Simulation summary

- gas-phase reaction [SnF4]2 → 2 SnF4: ωB97M(2)//PBE0-D3(BJ) dissociation enthalpy at 298 K 71.4 kJ/mol